Bi substituting for Te (site 1 of 3) in In4SSe2Te3 [Cm] (1 in 9) was studied in DFT (LDA) (remark: doubtful: it includes the strain energy of another functional's geometry), where its ΔE_sub equals 0.80 eV.